First-principles data

When cubic ZrAuGa (F-43m) (temperature: 900, bands: hse06, carriers: holes, doping: 19) is calculated with strained cells' levels (r2SCAN, without spin-orbit coupling), the hole deformation potential is 1.6 eV. We ran strained cells' levels (r2SCAN, without spin-orbit coupling) on MgSb2 (I4122) (temperature: 600, bands: hse06, carriers: holes, doping: 19) and found that its hole deformation potential is 1.0 eV. We ran strained cells' levels (r2SCAN, without spin-orbit coupling) on orthorhombic ordered SnTe0.2S0.8 (Cmc2_1) (temperature: 600, bands: hse06, carriers: holes, doping: 19) and found that its hole deformation potential is 3.0 eV. When tetragonal RuP4 (P4_12_12) (temperature: 600, bands: hse06, carriers: holes, doping: 19) is calculated with strained cells' levels (r2SCAN, without spin-orbit coupling), the hole deformation potential is 1.5 eV. We ran strained cells' levels (r2SCAN, without spin-orbit coupling) on monoclinic Se5S (P2/c) (temperature: 600, bands: hse06, carriers: holes, doping: 19) and found that its hole deformation potential is 1.0 eV.